Relaxed structures from a DFT study of the gas-phase abstraction Ga(CH3)3 + CF3 → Ga(CH2)(CH3)2 + CHF3

They can include metastable forms and fragments. Learned potentials proposed many of the starting structures.

The reactants' complex (4 C, 3 F, 1 Ga and 9 H atoms, doublet), relaxed in ωB97X-D3(BJ):
17
pbc="F F F"
Ga -0.237 -0.181 0.55
C 0.409 -2.031 0.298
H 0.099 -2.645 1.162
H 1.507 -2.085 0.239
H -0.017 -2.502 -0.602
C -2.069 0.307 -0.009
H -2.767 0.107 0.823
H -2.158 1.376 -0.255
H -2.413 -0.285 -0.872
C 0.873 1.125 1.533
H 0.641 2.164 1.253
H 0.675 1.028 2.615
H 1.95 0.951 1.384
F 0.163 -0.125 -2.71
C 0.768 0.584 -1.778
F 0.514 1.872 -1.897
F 2.062 0.34 -1.735
